Computed values

r2SCAN+rVV10 run on Li2ZnSe2 (P-4m2) finished: volume = 19.5 Å³/atom
PBEsol run on La₂PF₂ (#164) finished: volume = 20.2 Å³/atom
r2SCAN run on ordered Sn₀.₇₅Ge₁.₂₅O₃ (#148) finished: volume = 15.1 Å³/atom
r2SCAN run on Ba₃₅GdGe₁₅SiO₄ (#6) finished: volume = 35.9 Å³/atom
r2SCAN run on Ba₂ZnSF₄ (#38) finished: volume = 18.0 Å³/atom
r2SCAN run on V₃Pt₄ (#38) finished: volume = 14.5 Å³/atom
r2SCAN run on Mn₂Pt₆B (#225) finished: volume = 14.6 Å³/atom
r2SCAN run on Ba₈Ru₇O₂₄ (#166) finished: volume = 13.7 Å³/atom